We ran transition-state theory on HSE06-D3(BJ)//r2SCAN+rVV10 on the reaction O-Sc(C5H5)2* + O3 → O-Sc(C5H5)(C5H5O3)* (oxidant's insertion; following O-H* + ScCp3 → O-Sc(C5H5)2* + CpH; the grafted Sc is bonded to one O and one OH of the surface) on α-cristobalite SiO2(101) terminated by 4.9 non-geminal single silanol groups per nm² (surface supercell of 1.63 nm²) (remark: not checked against measurements; one determinant describes ozone poorly) and found that its base-10 logarithm of the per-site rate (s⁻¹, per free site) of barrier crossing from the gas at 1 Torr and 100 °C is 1.0, its base-10 logarithm of the per-site rate (s⁻¹, per free site) of barrier crossing from the gas at 1 Torr and 200 °C is 1.0, its base-10 logarithm of the per-site rate (s⁻¹, per free site) of barrier crossing from the gas at 1 Torr and 300 °C is 1.0 and its base-10 logarithm of the per-site rate (s⁻¹, per free site) of barrier crossing from the gas at 1 Torr and 400 °C is 1.1. When the etch step (*Ge)(*GeF)2GeF + H2O(g) → (*Ge)(*GeF)GeF(OH) + *GeHF (H2O breaking the Ge-Ge chain bond) on Ge(110) with a single fluorine atom chemisorbed on each first-layer germanium atom (in-plane cell area of 1.36 nm²) is calculated with transition-state theory on RPBE//r2SCAN+rVV10 (remark: r2SCAN+rVV10 missed its lab check on barriers), the log10 reaction rate (s⁻¹ per free site, from gas, 1 Torr, 25 °C) is -28.9, the log10 reaction rate (s⁻¹ per free site, from gas, 1 Torr, 250 °C) is -15.8 and the log10 reaction rate (s⁻¹ per free site, from gas, 1 Torr, 600 °C) is -8.7. We ran transition-state theory on HSE06-D3(BJ)//r2SCAN+rVV10 on the reaction (O)2AlMe* + H2O → (O)2Al(OH)* + CH4 (co-reactant's ligand exchange; following O-H* + AlMe3 → O-AlMe2* + CH4 and then O-H* + O-AlMe2* → (O)2AlMe* + CH4; the grafted Al is bonded to two O and one OH of the surface) on hydroxylated α-Al2O3(0001) with 15.3 bridging OH/nm² (surface supercell of 1.37 nm²) (remark: r2SCAN+rVV10 missed its lab check on barriers) and found that its base-10 logarithm of the per-site rate (s⁻¹, per free site) of barrier crossing from the gas at 1 Torr and 100 °C is -5.8, its base-10 logarithm of the per-site rate (s⁻¹, per free site) of barrier crossing from the gas at 1 Torr and 200 °C is -4.2, its base-10 logarithm of the per-site rate (s⁻¹, per free site) of barrier crossing from the gas at 1 Torr and 300 °C is -3.2, its base-10 logarithm of the per-site rate (s⁻¹, per free site) of barrier crossing from the gas at 1 Torr and 400 °C is -2.4, its log10 of the rate constant in s⁻¹ from the adsorbed state at 100 °C is -3.3 and its log10 of the rate constant in s⁻¹ from the adsorbed state at 200 °C is 0.0. When the reaction GeCl2(g) + Cl* → GeCl3* (insertion in a surface bond) at a surface Sn atom next to Ge on Cl-terminated Ge(001)-(2×1) (surface supercell of 2.56 nm²) is calculated with transition-state theory on HSE06-D3(BJ)//r2SCAN+rVV10 (remark: not checked against measurements), the base-10 logarithm of the per-site rate (s⁻¹, per free site) of barrier crossing from the gas at 1 Torr and 300 °C is 1.5, the base-10 logarithm of the per-site rate (s⁻¹, per free site) of barrier crossing from the gas at 1 Torr and 400 °C is 1.4, the base-10 logarithm of the per-site rate (s⁻¹, per free site) of barrier crossing from the gas at 1 Torr and 500 °C is 1.4, the log10 of the rate constant in s⁻¹ from the adsorbed state at 300 °C is 9.6, the log10 of the rate constant in s⁻¹ from the adsorbed state at 400 °C is 10.0 and the log10 of the rate constant in s⁻¹ from the adsorbed state at 500 °C is 10.4. When the reaction H2(g) + CH3* → H* + CH4(g) (exchange with a surface group; the molecule's H atom bonds to the surface group's C atom, and the rest of the molecule stays on the surface) at a surface Ga atom on otherwise clean GaAs(111)A-2x2 (neighbouring As atom carrying H, lateral cell area 1.66 nm²) is calculated with transition-state theory on HSE06-D3(BJ)//r2SCAN+rVV10 (remark: not checked against measurements), the base-10 logarithm of the per-site rate (s⁻¹, per free site) of barrier crossing from the gas at 1 Torr and 400 °C is -7.3, the base-10 logarithm of the per-site rate (s⁻¹, per free site) of barrier crossing from the gas at 1 Torr and 550 °C is -5.4 and the base-10 logarithm of the per-site rate (s⁻¹, per free site) of barrier crossing from the gas at 1 Torr and 700 °C is -4.0. When the etch step (*Si)(*SiH)2Si• + CH3F(g) → (*Si)(*SiH)2SiF + CH3(g) (the dangling bond taking F from CH3F) on Si(110) with a single hydrogen atom chemisorbed on each first-layer silicon atom (in-plane cell area of 1.25 nm²) is calculated with transition-state theory on HSE06-D3(BJ)//r2SCAN+rVV10 with a CCSD(T) cluster correction (remark: this method missed its lab check on barriers; semilocal DFT tends to lower or remove radicals' barriers), the log10 reaction rate (s⁻¹ per free site, from gas, 1 Torr, 25 °C) is -12.6, the log10 reaction rate (s⁻¹ per free site, from gas, 1 Torr, 250 °C) is -5.4, the log10 reaction rate (s⁻¹ per free site, from gas, 1 Torr, 600 °C) is -1.3 and the log10 of the rate constant in s⁻¹ for reaction from the adsorbed state at 25 °C is -5.2. When the reaction GaCH3(g) + H* → GaH(CH3)* (insertion in a surface bond) at a surface N atom on H-terminated AlN(000-1) (0.75 ML H coverage, 1.00 nm² surface cell) is calculated with transition-state theory on RPBE//r2SCAN+rVV10 (remark: not checked against measurements), the base-10 logarithm of the per-site rate (s⁻¹, per free site) of barrier crossing from the gas at 1 Torr and 1100 °C is 0.2, the base-10 logarithm of the per-site rate (s⁻¹, per free site) of barrier crossing from the gas at 1 Torr and 1350 °C is 0.7, the base-10 logarithm of the per-site rate (s⁻¹, per free site) of barrier crossing from the gas at 1 Torr and 1600 °C is 1.0 and the log10 of the rate constant in s⁻¹ from the adsorbed state at 1100 °C is 9.7. When the etch step H2O2(g) → H2O (near the surface, with no covalent bond to it) + O (on a further Ge and its neighbour Si), with the surface's Ge-Si parted (the first reaction of H2O2 near the Si-Si back bond of (*GeH)(*Si)2SiH) on (2×1)-reconstructed Si0.5Ge0.5(100) surface with each dimer atom terminated by one hydrogen atom (near the site: one Si that starts bonded to Si at 2.35, Ge at 2.38, Ge at 2.40 and Ge at 2.41 Å, 1.22 nm² cell) is calculated with transition-state theory on r2SCAN+rVV10 (remark: this method missed its lab check on barriers; a structure isn't fully relaxed; another bond may react more easily; one random arrangement of the alloy), the log10 reaction rate (s⁻¹ per free site, from gas, 1 Torr, 25 °C) is -2.6, the log10 reaction rate (s⁻¹ per free site, from gas, 1 Torr, 250 °C) is -0.3, the log10 reaction rate (s⁻¹ per free site, from gas, 1 Torr, 600 °C) is 1.2, the log10 of the rate constant in s⁻¹ for reaction from the adsorbed state at 25 °C is 2.7, the log10 of the rate constant in s⁻¹ for reaction from the adsorbed state at 250 °C is 6.7 and the log10 of the rate constant in s⁻¹ for reaction from the adsorbed state at 600 °C is 9.0. When the etch step (*N)2SiF2 + PF3(g) → (*N)SiF3 + *N(PF2) (PF3 breaking the Si-N back bond; once the site has reacted with 1 HF; the site also has a dative bond to *NH2) on β-Si3N4(0001) with 6.0 × 10¹⁴ NH2/cm² and 6.0 × 10¹⁴ NH/cm² (in-plane cell area of 1.50 nm²) is calculated with transition-state theory on r2SCAN+rVV10 (remark: this method missed its lab check on barriers; other bonds change too), the log10 reaction rate (s⁻¹ per free site, from gas, 1 Torr, 25 °C) is -29.9, the log10 reaction rate (s⁻¹ per free site, from gas, 1 Torr, 250 °C) is -16.8, the log10 reaction rate (s⁻¹ per free site, from gas, 1 Torr, 600 °C) is -9.6, the log10 of the rate constant in s⁻¹ for reaction from the adsorbed state at 25 °C is -26.1, the log10 of the rate constant in s⁻¹ for reaction from the adsorbed state at 250 °C is -10.2 and the log10 of the rate constant in s⁻¹ for reaction from the adsorbed state at 600 °C is -1.7. When the etch step CHF3(g) → CF2 (near the surface, with no covalent bond to it) + F (on 1 C) + H (on 1 C) (CHF3 breaking its C-F bond) on bare diamond(100), with symmetric dimers (2×1) (1.01 nm² cell) is calculated with transition-state theory on rev-vdW-DF2//r2SCAN+rVV10 (remark: not checked against measurements; its electronic state is in doubt; other bonds change too; r2SCAN+rVV10's magnetism here may be an artefact), the log10 reaction rate (s⁻¹ per free site, from gas, 1 Torr, 25 °C) is -21.5, the log10 reaction rate (s⁻¹ per free site, from gas, 1 Torr, 250 °C) is -11.5, the log10 reaction rate (s⁻¹ per free site, from gas, 1 Torr, 600 °C) is -5.9, the log10 of the rate constant in s⁻¹ for reaction from the adsorbed state at 25 °C is -14.0 and the log10 of the rate constant in s⁻¹ for reaction from the adsorbed state at 250 °C is -3.0. When the reaction OH* + H2S → SH* + H2O (surface group's replacement) on hydroxylated (010) surface of β-Ga2O3 with terminal and bridging OH densities of 5.8 and 5.8 nm⁻², respectively (surface supercell of 1.37 nm²) is calculated with transition-state theory on HSE06-D3(BJ)//r2SCAN+rVV10 (remark: not checked against measurements; the barrier may be largely the molecule's release from another site), the base-10 logarithm of the per-site rate (s⁻¹, per free site) of barrier crossing from the gas at 1 Torr and 100 °C is 4.7, the base-10 logarithm of the per-site rate (s⁻¹, per free site) of barrier crossing from the gas at 1 Torr and 200 °C is 4.1, the base-10 logarithm of the per-site rate (s⁻¹, per free site) of barrier crossing from the gas at 1 Torr and 300 °C is 3.8, the base-10 logarithm of the per-site rate (s⁻¹, per free site) of barrier crossing from the gas at 1 Torr and 400 °C is 3.5, the log10 of the rate constant in s⁻¹ from the adsorbed state at 100 °C is 8.6 and the log10 of the rate constant in s⁻¹ from the adsorbed state at 200 °C is 9.5. We ran transition-state theory on HSE06-D3(BJ)//r2SCAN+rVV10 with a CCSD(T) cluster correction on the reaction SiH2Cl2(g) + H* → SiH2Cl* + HCl(g) (exchange with a surface group; the molecule's Si atom gives one of its own H atoms to the leaving group, and takes the surface's) at a surface Si atom on 4H-SiC(11-20) surface covered with H atoms (simulation cell of area 1.07 nm²) (remark: not checked against measurements; a lower path may exist) and found that its log10 reaction rate (s⁻¹ per free site, from the gas, 1 Torr, 1100 °C) is -5.9, its log10 reaction rate (s⁻¹ per free site, from the gas, 1 Torr, 1350 °C) is -4.4, its log10 reaction rate (s⁻¹ per free site, from the gas, 1 Torr, 1600 °C) is -3.2 and its log10 of the rate constant (s⁻¹) for reaction from the adsorbed state at 1100 °C is 3.1.